| formula | case | functional | force pulling the SiH back (at 7.47 fs) [eV/Å] | force pulling the SiH back (at 15.62 fs) [eV/Å] | force pulling the SiH back (at 26.1 fs) [eV/Å] | force pulling the SiH back (at 39.28 fs) [eV/Å] | force pulling the SiH back (at 56.06 fs) [eV/Å] | force pulling the SiH back (at 76.09 fs) [eV/Å] |
|---|---|---|---|---|---|---|---|---|
| initially bare Si(100), with buckled dimers (p(2×2)), then modified (added HBr: 0.8 per nm²) | recoil ejection of SiH from the surface, kick along the outward normal to the group SiH as a whole, which has 3 Si-Si bonds to the surface and whose Si lies 2.02 Å below the highest atom, 1.18 nm² cell at 0 K, one trajectory after a recoil of 8.174 eV | r²SCAN molecular dynamics | 3.58 | 4.76 | 3.99 | 1.52 | 0.84 | 0.24 |